{"formula": "Fe3Mn2Ni3Pt2", "sg": "P4mm", "xc": "HSEsol", "remark": "not the ground state", "density of states within about 0.2 eV of the Fermi level [states/eV per atom]": 0.268, "spin polarisation near the Fermi level [%]": -15.41, "largest spin moment on one atom [μB]": 4.286}
{"formula": "AuBiLa", "sg": "P6_3/mmc", "case": "In-for-Au substitution, 1 in every 12 substituted", "xc": "MS-PBEl", "calculated gap between filled and empty levels [eV]": 0.000}
{"formula": "CoFeSi", "sg": "Pnma", "xc": "optB86b-vdW", "density of states within about 0.4 eV of the Fermi level [states/eV per atom]": 1.021, "spin polarisation near the Fermi level [%]": -40.41, "largest spin moment on one atom [μB]": 1.933}
{"formula": "CdCe2Pd2", "sg": "P4/mbm", "xc": "DFT-PBEsol", "formation energy [eV/atom]": -0.6}
{"formula": "Al5CuZr2", "sg": "Pbam", "case": "Hf-for-Zr substitution, 1 in every 8 substituted", "xc": "DFT-r2SCAN", "lattice constant a [Å]": 5.716, "lattice constant b [Å]": 11.38, "lattice constant c [Å]": 4.061, "mean distance from the doped site to its 12 nearest neighbours [Å]": 2.850, "change in volume per atom [%]": -0.276}
{"formula": "AlGaNiO4", "sg": "Imma", "case": "Sn-for-Ga substitution, 1 in every 4 substituted", "xc": "HLE17", "remark": "not the ground state", "largest spin moment on one atom [μB]": 1.559}
{"formula": "Bi2CdSn", "sg": "I-42d", "case": "neutral Sn vacancy defect, supercell size: 32 atoms", "xc": "r²SCAN+rVV10", "density of states within about 0.4 eV of the Fermi level [states/eV per atom]": 0.442}
{"formula": "Cd2HgSeTe2", "sg": "I-4m2", "xc": "DFT-r2SCAN", "volume [Å³/atom]": 33}
{"formula": "AlTi5Zn4", "sg": "P4/mmm", "case": "(110)-oriented surface, 7.9 Å thin film", "xc": "HISS", "calculated band gap [eV]": 0.0}
{"formula": "AsB4P2Sb", "sg": "R3m", "case": "neutral P vacancy defect (site 2 of 2), supercell size: 72 atoms", "xc": "DFT-HSE06", "calculated gap between filled and empty levels [eV]": 0.000}
{"formula": "AgBrCl", "sg": "Cm", "case": "freestanding sheet, thickness 1 layer", "xc": "DFT-r2SCAN", "remark": "doubtful: it includes the strain energy of another functional's geometry", "formation energy [eV/atom]": -0.4}
{"formula": "TaAu5", "sg": "C2/m", "xc": "PET-OMAD-S (machine-learned potential)", "volume [Å³/atom]": 17}
{"formula": "Ag2BiIn5Ni2", "sg": "P3m1", "case": "(11-20)-oriented surface, 6.8 Å thin film", "xc": "HISS", "calculated band gap [eV]": 0.0}
{"formula": "Hf2S4Te2V", "case": "freestanding sheet", "xc": "DFT-PBEsol", "density of states within about 0.4 eV of the Fermi level [states/eV per atom]": 0.456, "spin polarisation near the Fermi level [%]": 55.70, "largest spin moment on one atom [μB]": 1.275}
{"formula": "Co3Cu2", "sg": "R-3m", "case": "(10-11)-oriented surface, 6.4 Å thin film", "xc": "DFT-PBEsol", "density of states within about 0.2 eV of the Fermi level [states/eV per atom]": 1.013, "spin polarisation near the Fermi level [%]": -68.96, "largest spin moment on one atom [μB]": 1.820}
{"formula": "InAl2As3", "sg": "Cc", "case": "(010) surface, 18.5 Å film", "xc": "SOGGA", "electron affinity [eV]": 4.1}
{"formula": "lutetium niobate (LuNbO4)", "sg": "P2/c", "xc": "DFT-r2SCAN", "mean distance from Nb to its 6 nearest neighbours [Å]": 2.035}
{"formula": "ScTe3", "case": "neutral Sc vacancy defect in a sheet, supercell size: 32 atoms", "xc": "DFT-r2SCAN", "remark": "doubtful", "density of states within about 0.4 eV of the Fermi level [states/eV per atom]": 0.401}
{"formula": "BaInO6Te", "sg": "P312", "xc": "DFT-HSE06", "density of states within about 0.2 eV of the Fermi level [states/eV per atom]": 0.850}
{"formula": "Cu2S3Si", "sg": "Fdd2", "case": "(010)-oriented surface, 5.5 Å thin film", "xc": "DFT-r2SCAN", "electron affinity [eV]": 5.4}
{"formula": "GaAl2BP4", "sg": "Amm2", "case": "Pb substituting for Al, 1 in 8", "xc": "r²SCAN+rVV10", "calculated widest gap near the Fermi level [eV]": 0.651, "calculated gap between filled and empty levels [eV]": 0.000}
{"formula": "MnAl", "sg": "P4/mmm", "case": "Pt substituting for Al, 1 in 16", "xc": "DFT-PBEsol", "lattice constant a [Å]": 2.707, "lattice constant c [Å]": 3.511, "mean distance from the doped site to its 12 nearest neighbours [Å]": 2.640, "change in volume per atom [%]": 0.984}
{"formula": "Li2HfCl6", "case": "S substituting for Cl in a sheet, 1 in 24", "xc": "DFT-HSE06", "lattice constant a [Å]": 6.372, "height between the outermost atoms [Å]": 3.035, "mean distance from the doped site to its 3 nearest neighbours [Å]": 2.724, "change in area per atom [%]": 0.159}
{"formula": "NaLiTeF6", "sg": "P312", "xc": "DFT-PBEsol", "remark": "doubtful", "volume [Å³/atom]": 13}